{"formula": "a free-standing (100) film of 16 cation layers cut from tetragonal (P42/nmc) ZrO2", "case": "indexed on a 3.6 × 3.6 × 5.2 Å cell, bare", "xc": "r2SCAN+rVV10", "remark": "not checked against measurements", "average Bader charge on the cations of cation plane 7, counting inwards from the surface (mean of the two sides) [e]": 2.69, "average Bader charge on the cations of cation plane 8, counting inwards from the surface (mean of the two sides) [e]": 2.69}